Compound; Space group; Case; Method; Remark; Result
N-adsorbed Mo(211) (θ = 2.1 N/nm², initially adsorbate-free surface); -; reaction NH3(g) → N(surface) + 3/2 H2(g), cell area 0.97 nm²; r2SCAN+rVV10; "this method missed its lab check; its electronic state is in doubt; r2SCAN+rVV10's magnetism here may be an artefact"; mean reaction energy between zero coverage and this coverage -0.65 eV
β-Si3N4(0001) with 6.0 NH2 and 6.0 NH per nm²; -; reaction N-H* + AlMeCl2 → N-AlCl2* + CH4 (first ligand exchange), 1.50 nm² cell; RPBE//r2SCAN+rVV10; not checked against measurements; "energy of adsorption of the unreacted species (exothermic taken as negative) -1.03 eV; ΔE_rxn (separated reactants → separated products) -0.87 eV; ΔE_rxn (separated reactants → separated products, best site found) -1.36 eV; reaction energy from isolated reactants to adsorbed products (before desorption) -0.66 eV; volatile by-product desorption energy -0.20 eV"
Al(CH3CH(CH2)CH3)I2 adsorbed on Al/Cu-terminated η2-CuAl(001) (axes b < c < a); -; -; rev-vdW-DF2; -; "d_min(Al–Cu), adsorbate Al to surface Cu 2.37 Å; d_min(I–Al), adsorbate I to surface Al 2.77 Å; r(Al–C) within the adsorbate 1.99 Å; longest intra-adsorbate C-C bond length 1.54 Å; r(Al–I) within the adsorbate 2.76 Å"
O vacancy with added N near the Si₄O₅N₂/Si(001) interface; -; within non-crystalline Si₄O₅N₂, 0.3 Å from interface no. 1; HSE06; one site in one model; "net spin moment, q = 0 1 μ_B; nearest-neighbor distance of the N atom, to Si, charge state 0 1.660 Å; partial charge of the nitrogen atom from intrinsic atomic orbitals, charge state 0 -0.92 e; largest local magnetic moment by Hirshfeld analysis, on N, charge state 0 0.48 μ_B"
ZrO₂(1̄11) (monoclinic, clean surface); -; "C atom (bonded to H, 2 C and Zr; one of 5 alike) of intact adsorbed ZrCp(NMe2)3, adsorption density 0.75 nm⁻²"; HSE06 ΔSCF on r2SCAN+rVV10 geometries; its lab check passed, but had no case like this; C 1s core ionization energy (relative to the vacuum level of the surface with no adsorbate, calibrated using one experimental peak) 290.23 eV
GaP; #216; gallium vacancy in the phosphorus core of the 30° Shockley partial, Burgers vector 1/6⟨112⟩, line along ⟨110⟩, glide plane (111), core structure: glide set, with its core atoms paired along the line, one defect per 15.4 Å of line; HSE06 on r2SCAN geometries; "the same calculation in r2SCAN missed its lab check in Si; includes the potential of a charged line, which depends on the cell; a neighbour fills the vacancy at the core or in the bulk"; "defect–dislocation binding energy at midgap E_F, q = -1 at the core and q = -2 in the bulk, positive for attraction 1.42 eV; binding energy to the dislocation in charge state +1 (positive = attractive) 1.23 eV; binding energy to the dislocation in charge state -2 (positive = attractive) 1.40 eV; binding energy to the dislocation in charge state -3 (positive = attractive) 1.30 eV"
amorphous In-Zn oxide (In:Zn = 2:1); -; "O atom (bonded to 2 In and 2 Zn; 2.70 Å from the defect) at an O vacancy holding two H (charge +2; as one H on metal and a hydroxyl; the missing O was bonded to 4 In; nearest metals In at 1.9 Å, In at 2.0 Å, In at 2.4 Å, In at 2.6 Å and In at 3.3 Å)"; LAK on r2SCAN geometries; "such values missed their lab check; a learned potential made the glass; includes a lasting rearrangement of the glass"; ¹⁷O QCC (C_Q) 3.75 MHz
zinc-blende BN; -; Mg–Si complex (Mg(B)–Si(B)), charge +1, spin 1/2, about Cs symmetry, nucleus: N with 4 B at 1.56 to 1.57 Å, 2.32 Å from the atom with the most spin; r2SCAN on HSE06 geometries; -; "e²Qq/h (¹⁴N) 0.48 MHz; site spin magnetisation (Voronoi-cell integration) 0.061 electrons"